DFT results

SnS(010) in Pnma, 6.0 Å thin film by r2SCAN meta-GGA → valence band maximum below the vacuum level 5.0 eV [observed: SnS (Pnma): ionisation energy 4.71 eV (single crystal, 300 K, XPS)]